First-principles data

According to DFT-PBEsol, a neutral missing Hf atom in tetragonal ordered Hf0.2Ti0.8C [I4/m] (40-site supercell, all Δμ = 0 relative to the elemental phases) has an E_form of 9.1 eV.
At the DFT-PBEsol level, a neutral Se vacancy (site 1 of 3) in Cd2Hg2Se3Te [P1] (32-atom cell, from the pure elements) shows an E_form of 2.0 eV.